First-principles data

* Sn2STe (Pmc21): optB88-vdW enthalpy of formation -0.46 eV atom⁻¹
* Ti$_3$Ta$_2$C$_4$ (C2/m): r2SCAN+SOC (remark: doubtful: it includes the strain energy of another functional's geometry) enthalpy of formation -0.94 eV atom⁻¹
* Hf$_2$Fe$_2$Cu (C2/c): r2SCAN+rVV10 enthalpy of formation 0.10 eV atom⁻¹
* ordered SrAg$_2$Te$_{0.5}$S$_{1.5}$ (Amm2): DFT-HSE06 enthalpy of formation -0.85 eV atom⁻¹
* Pd$_3$Cd (P6$_3$/mmc): DFT-r2SCAN enthalpy of formation -0.29 eV atom⁻¹
* Ga2TeSe (C2/m): PET-OMAD-S+D3(BJ) (machine-learned potential) enthalpy of formation -0.37 eV atom⁻¹
* Li$_3$Zn$_5$Ag$_6$ (Amm2): DFT (LDA) (remark: doubtful: it includes the strain energy of another functional's geometry) enthalpy of formation -0.13 eV atom⁻¹
* Bi$_2$S$_2$Te (R$\bar{3}$m): r2SCAN+rVV10 enthalpy of formation -0.35 eV atom⁻¹